Computed values

We ran PBEsol on randomly placed Ti vacancies in TiC (Fm-3m) (2.9 per 100 lattice sites, or 6% of the Ti sites) and found that its typical spacing from one titanium atom to the closest other titanium atom is 3.01 angstrom, its typical nearest-neighbor distance from Ti to C is 2.12 angstrom and its typical spacing from one carbon atom to the closest other carbon atom is 3.00 angstrom.
We ran PBEsol on antisite disorder in titanium disilicide (No. 63) (degree of long-range order η = 0.91, 1 for perfect order, 0 for a random alloy) and found that its typical spacing from one titanium atom to the closest other titanium atom is 3.21 angstrom, its typical nearest-neighbor distance from Ti to Si is 2.55 angstrom and its typical spacing from one silicon atom to the closest other silicon atom is 2.44 angstrom.
When randomly placed Ti atoms on Ta sites in Ta2N (P-3m1) (12.1 per 100 lattice sites, or 18% of the Ta sites) is calculated with PBEsol, the typical spacing from one titanium atom to the closest other titanium atom is 2.97 angstrom, the typical nearest-neighbor distance from Ti to N is 2.09 angstrom, the typical nearest-neighbor distance from Ti to Ta is 2.96 angstrom, the typical spacing from one nitrogen atom to the closest other nitrogen atom is 3.02 angstrom, the typical nearest-neighbor distance from N to Ta is 2.15 angstrom and the typical spacing from one tantalum atom to the closest other tantalum atom is 2.93 angstrom.
When randomly placed Ti vacancies in titanium monosilicide (No. 62) (24% of Ti sites, equivalent to 12.0 per 100 total lattice sites) is calculated with PBEsol, the typical spacing from one titanium atom to the closest other titanium atom is 3.08 angstrom, the typical nearest-neighbor distance from Ti to Si is 2.51 angstrom and the typical spacing from one silicon atom to the closest other silicon atom is 2.37 angstrom.
We ran PBEsol on randomly placed Ti vacancies in Al3Ti (I4/mmm) (D022 structure, 3.1 per 100 lattice sites, or 12% of the Ti sites) and found that its typical spacing from one titanium atom to the closest other titanium atom is 3.80 angstrom, its typical nearest-neighbor distance from Ti to Al is 2.70 angstrom and its typical spacing from one aluminum atom to the closest other aluminum atom is 2.68 angstrom.
We ran PBEsol on randomly placed Ti vacancies in titanium nitride (No. 225) (12% of Ti sites, equivalent to 5.8 per 100 total lattice sites) and found that its typical spacing from one titanium atom to the closest other titanium atom is 2.88 angstrom, its typical nearest-neighbor distance from Ti to N is 2.02 angstrom and its typical spacing from one nitrogen atom to the closest other nitrogen atom is 2.88 angstrom.